## CaZn<sub>11</sub>Si (space group C2/m, no. 12)
r²SCAN results
states at the Fermi level per eV per atom of its element (Ca 3d): 0.37
states at the Fermi level per eV per atom of its element (Zn 3d): 0.006
states at the Fermi level per eV per atom of its element (Si 3p): 0.25

## K2LiPu3O12 (space group R-3m)
r²SCAN results
net moment: 0.06 μB/atom